| Formula | Symmetry | Case | experiment | Theory | Remark | Result |
|---|---|---|---|---|---|---|
| SnHgCs2Te4 | #121 | (100)-oriented surface, t_film = 9.0 Å | - | LDA | doubtful: it includes the strain energy of another functional's geometry | E_surf 0.26 J m-2 |
| VMo3S5Se3 | #156 | neutral Mo vacancy (site 1 of 3), supercell size: 36 atoms, reference: pure elements | - | r2SCAN+D3(BJ) | - | E_form 6.09 eV |
| ordered Ta2W0.5Mo2.5 | #123 | neutral Mo vacancy (site 1 of 3), supercell size: 40 atoms, reference: pure elements | - | r²SCAN | - | E_form 3.56 eV |
| Co2ZnGe | P4/mmm | (110) surface, 4.0 Å film | - | HSE06 | doubtful | vacuum work function 4.44 eV |
| GaIn4PAs4 | #8 | - | - | HSE06 | - | formation enthalpy -0.37 eV atom⁻¹ |
| Mo3TaSe8 | #44 | - | - | r2SCAN+D3(BJ) | - | a-axis length 3.342 Å; b-axis lattice constant 25.79 Å; length of lattice vector c 5.795 Å |
| InAu2 | #139 | - | - | r2SCAN+rVV10 | - | D(E) averaged from about 0.4 eV below to about 0.4 eV above EF 0.308 states/eV per atom |
| Ag4Zn3 | Cmmm | - | - | r²SCAN | - | D(E) averaged from about 0.4 eV below to about 0.4 eV above EF 0.325 states/eV per atom |
| MgCdZnO3 | P-4m2 | neutral Zn-on-Mg antisite, 48-atom cell | - | vdW-DF-C09 | - | theoretical largest eigenvalue gap in the neighborhood of the Fermi level 0.728 eV; theoretical ε(lowest unoccupied) − ε(highest occupied) 0.728 eV |
| ZnAl11Ga3P6As9 | #8 | - | - | r²SCAN | - | a-axis length 13.11 Å; b-axis lattice constant 11.84 Å; length of lattice vector c 9.673 Å |
| TaNi4P2 | P42/mnm | (001) surface, 3.5 Å film | - | r2SCAN+rVV10 | - | D(E) averaged from about 0.2 eV below to about 0.2 eV above EF 0.795 states/eV per atom |
| Co2TmB2C | #139 | - | a = 3.473, c = 10.647 Å (298 K) | PBEsol | - | a-axis length 3.460 Å; length of lattice vector c 10.29 Å; calculated density 8.642 g/cm³; avg. NN distance rNN 1.835 Å; min. internuclear distance 1.496 Å |
| InBa2O3Cl | #129 | (100)-oriented surface, t_film = 6.3 Å | - | HSE06 | - | ionization energy 5.37 eV |
| SrZnAsF | P4/nmm | (100) surface, 8.1 Å film | - | PBEsol | - | E_surf 0.73 J m-2 |
| PdSr3Ba | #107 | (100)-oriented surface, t_film = 6.0 Å | - | PET-OMAD-S (machine-learned potential) | - | E_surf 0.31 J m-2 |
| Al2Ga3As4Sb | #8 | - | - | r²SCAN | - | theoretical bandgap energy 1.21 eV |
| Bi2RhY | #12 | - | - | r2SCAN+SOC | doubtful: the cells may differ in a second way, such as a distortion that only some of them made, so their differences needn't come from the stated change | D(E) averaged from about 0.4 eV below to about 0.4 eV above EF 0.689 states/eV per atom |
| Bi2Sn2Ca | #166 | (10-11)-oriented surface, t_film = 3.9 Å | - | SOGGA | - | vacuum work function 4.22 eV |
| barium orthovanadate | #166 | Ru substituting for vanadium, 1 in every 8 substituted | - | r²SCAN | - | substitution energy 7.63 eV |
| GeSi8C | #160 | - | - | PET-MAD-S 1.6 (machine-learned potential) | - | formation enthalpy 0.20 eV atom⁻¹ |
| magnesium hafnate | #148 | (10-11)-oriented surface, t_film = 17.5 Å | - | r2SCAN+D3(BJ) | - | E_surf 1.90 J m-2 |
| ZrNbO4 | C2/m | - | - | MACE-MPA-0 (machine-learned potential) | - | volume per atom 14.5 Å³ per atom |
| Pd2Te3 | - | (10-10) film, about 11 Å thick, with Se for the outermost Te | - | HSE06 | - | theoretical bandgap energy 0.00 eV |
| NiMgSi | #129 | - | - | r2SCAN+rVV10 | - | formation enthalpy -0.38 eV atom⁻¹ |
| Cu2AgNi | #160 | - | - | EAM (force field) | - | volume per atom 13.3 Å³ per atom |
| Ag2Au3Ba3 | #11 | Pd substituting for Ag, 1 in every 8 substituted | - | r²SCAN | - | substitution energy -0.48 eV |
| Sc5Se4S | Immm | (010) surface, 5.3 Å film | - | r²SCAN | - | E_surf 0.38 J m-2 |
| Ir3Mn | #139 | Mg substituting for Mn, 1 in every 8 substituted | - | r²SCAN | - | a-axis length 3.823 Å; length of lattice vector c 7.669 Å; mean dopant–neighbour distance over the 12 closest atoms 2.732 Å; per-atom volume change ΔV/V0 0.423 % |
| NiAu2Sn4 | C2/m | (110) surface, 7.7 Å film | - | GAM | doubtful: it includes the strain energy of another functional's geometry | E_surf 0.34 J m-2 |
| Al5Cu5Co2 | #156 | Pt substituting for Co (next to 6 Al and 6 Co), x_Pt = 25% | - | r²SCAN | doubtful: two programs disagree under PBEsol | length of lattice vector c 24.26 Å |
| PtK2C6N6 | #162 | Ga substituting for C, 1 in every 18 substituted | - | HSE12 | doubtful | theoretical largest eigenvalue gap in the neighborhood of the Fermi level 3.091 eV |
| AuPt4 | #87 | (101)-oriented surface, t_film = 10.0 Å | - | HISS | - | theoretical bandgap energy 0.00 eV |